Simulation summary

DFT (LDA) run on Co2NiAl3 (C2/m), -4.5% biaxial strain in the (001) plane, other dimensions held finished: D(E) averaged from about 0.2 eV below to about 0.2 eV above EF = 0.377 states/eV per atom
DFT (r2SCAN) run on MoTaSi₃C₅ (R3m, No. 160) finished: D(E) averaged from about 0.2 eV below to about 0.2 eV above EF = 0.348 states/eV per atom
MGGAC run on MoVP (P-62m) finished: D(E) averaged from about 0.2 eV below to about 0.2 eV above EF = 0.696 states/eV per atom
DFT (PBEsol) run on CrTaSiC₃ (P3m1, No. 156) finished: D(E) averaged from about 0.2 eV below to about 0.2 eV above EF = 0.310 states/eV per atom, spin polarization around the Fermi energy = 39.54 %, maximum atom-resolved spin moment = 1.256 μB
r²SCAN+rVV10 run on NiYP₂ (I-4m2, No. 119) finished: D(E) averaged from about 0.2 eV below to about 0.2 eV above EF = 0.308 states/eV per atom, average Fermi velocity = 6.259 10⁵ m/s
DFT (LDA) run on WRu3N4 (Pmm2) finished: D(E) averaged from about 0.2 eV below to about 0.2 eV above EF = 0.631 states/eV per atom
hybrid DFT (HSE06) run on ordered Sc₂P₀.₅As₀.₅Bi (P2/m, No. 10), at 0.5 GPa finished: D(E) averaged from about 0.2 eV below to about 0.2 eV above EF = 0.151 states/eV per atom
DFT (PBEsol) run on In2NAs (P3m1), +1.5% biaxial strain in the (10-10) plane finished: D(E) averaged from about 0.2 eV below to about 0.2 eV above EF = 0.203 states/eV per atom, average Fermi velocity = 3.494 10⁵ m/s, ħω_p (directional average) = 2.365 eV, mean ρ0 × λ over crystal directions = 44.18 10⁻¹⁶ Ω m², energy relative to the unstrained structure = 3.806 meV per atom, average in-plane normal stress (+ tensile, − compressive) = 1.815 GPa
hybrid DFT (HSE06) run on Heusler Co₂MnGe, (001)-plane biaxial strain: -4.5%, cell clamped out of plane finished: D(E) averaged from about 0.2 eV below to about 0.2 eV above EF = 0.234 states/eV per atom, spin polarization around the Fermi energy = 42.58 %, maximum atom-resolved spin moment = 3.456 μB, energy relative to the unstrained structure = 58.81 meV per atom, average in-plane normal stress (+ tensile, − compressive) = -21.25 GPa [experiment: unstrained Co2MnGe (L21, Fm-3m): ordered moment = 3.6 μB (for Mn)]
optB86b-vdW run on HfTaW4 (Cmmm), on the lattice of TiTaW4 finished: D(E) averaged from about 0.2 eV below to about 0.2 eV above EF = 0.564 states/eV per atom
DFT (r2SCAN) run on Sc₂AsBi (P6₃/mmc, No. 194), at 1.5 GPa finished: D(E) averaged from about 0.2 eV below to about 0.2 eV above EF = 0.251 states/eV per atom
DFT (PBEsol) run on GaRhRuHf (F-43m, No. 216) finished: D(E) averaged from about 0.2 eV below to about 0.2 eV above EF = 0.093 states/eV per atom
DFT (r2SCAN) run on GaZn₂Ti₃ (P-3m1, No. 164), in the Sc₃Zn₂Ga lattice finished: D(E) averaged from about 0.2 eV below to about 0.2 eV above EF = 0.908 states/eV per atom, ħω_p (directional average) = 2.557 eV, bare in-plane plasma frequency ωp,ab = 2.497 eV, unscreened plasma frequency along c = 2.672 eV, mean ρ0 × λ over crystal directions = 18.25 10⁻¹⁶ Ω m², ab-plane ρ × λ = 18.91 10⁻¹⁶ Ω m²
OFR2 run on trigonal barium silicide, at 6 GPa finished: D(E) averaged from about 0.2 eV below to about 0.2 eV above EF = 0.362 states/eV per atom, average Fermi velocity = 5.741 10⁵ m/s
MS1 run on ReW₂S₅Te (Cm, No. 8) finished: D(E) averaged from about 0.2 eV below to about 0.2 eV above EF = 0.500 states/eV per atom
DFT (r2SCAN) run on Al₂Co (I4/mmm, No. 139), in the RuAl₂ lattice finished: D(E) averaged from about 0.2 eV below to about 0.2 eV above EF = 0.599 states/eV per atom, average Fermi velocity = 2.674 10⁵ m/s
DFT (PBEsol) run on AlPdO₂ (P6₃/mmc, No. 194) finished: D(E) averaged from about 0.2 eV below to about 0.2 eV above EF = 0.122 states/eV per atom, G_Hill = 99.74 GPa, polycrystalline Young's modulus (Hill) = 257.3 GPa, C11 = 341.9 GPa, C12 = 109.1 GPa, C13 = 85.66 GPa
DFT (LDA) run on MgLaCo2P2 (P-3m1) finished: D(E) averaged from about 0.2 eV below to about 0.2 eV above EF = 0.564 states/eV per atom
DFT (LDA) run on ZrHf₂C₂N (I4mm, No. 107) finished: D(E) averaged from about 0.2 eV below to about 0.2 eV above EF = 0.211 states/eV per atom
hybrid DFT (HSE06) run on AlTi₂C (R3m, No. 160) finished: D(E) averaged from about 0.2 eV below to about 0.2 eV above EF = 0.250 states/eV per atom, average Fermi velocity = 5.498 10⁵ m/s
hybrid DFT (HSE06) run on A15 trichromium silicide finished: D(E) averaged from about 0.2 eV below to about 0.2 eV above EF = 0.502 states/eV per atom
DFT (r2SCAN) run on AlPd₂Sr (Pmmn, No. 59) finished: D(E) averaged from about 0.2 eV below to about 0.2 eV above EF = 0.342 states/eV per atom
MS-B86bl run on YPd (Cmcm), on the lattice of YNi finished: D(E) averaged from about 0.2 eV below to about 0.2 eV above EF = 0.667 states/eV per atom, average Fermi velocity = 4.552 10⁵ m/s
rVV10 run on ZnPt₂Au (I-4m2, No. 119), -1% (001) biaxial strain finished: D(E) averaged from about 0.2 eV below to about 0.2 eV above EF = 0.625 states/eV per atom, average Fermi velocity = 4.093 10⁵ m/s
rMS-RPBEl run on CaAuZn2Sn (I4mm) finished: D(E) averaged from about 0.2 eV below to about 0.2 eV above EF = 0.409 states/eV per atom
hybrid DFT (HSE06) run on GaRh₂CaSi (I4mm, No. 107) finished: D(E) averaged from about 0.2 eV below to about 0.2 eV above EF = 0.313 states/eV per atom, G_Hill = 59.93 GPa, polycrystalline Young's modulus (Hill) = 152.7 GPa, C11 = 196.1 GPa, C12 = 89.35 GPa, C13 = 73.94 GPa
DFT (LDA) run on CuAu₂ (I4/mmm, No. 139) finished: D(E) averaged from about 0.2 eV below to about 0.2 eV above EF = 0.295 states/eV per atom, average Fermi velocity = 10.79 10⁵ m/s
optB88-vdW run on InCuSc (F-43m, No. 216) finished: D(E) averaged from about 0.2 eV below to about 0.2 eV above EF = 1.211 states/eV per atom, average Fermi velocity = 2.646 10⁵ m/s
DFT (r2SCAN) run on NbWSe2Te2 (P3m1) finished: D(E) averaged from about 0.2 eV below to about 0.2 eV above EF = 0.523 states/eV per atom
mBEEF run on TaW2NbP4 (P-6m2) finished: D(E) averaged from about 0.2 eV below to about 0.2 eV above EF = 0.415 states/eV per atom
PBEsol+SOC run on MoV (Fd-3m, No. 227) finished: D(E) averaged from about 0.2 eV below to about 0.2 eV above EF = 0.792 states/eV per atom, average Fermi velocity = 5.584 10⁵ m/s
DFT (PBEsol) run on Al₂NiCo₂ (R3m, No. 160) finished: D(E) averaged from about 0.2 eV below to about 0.2 eV above EF = 0.928 states/eV per atom, spin polarization around the Fermi energy = -54.07 %, G_Hill = 78.53 GPa, polycrystalline Young's modulus (Hill) = 206.1 GPa, C11 = 338.8 GPa, C12 = 128.2 GPa